Computed values

BEEF-vdW gives LaSbS2Br2 (P21/c) a formation energy from the elements of -1.4 eV atom⁻¹.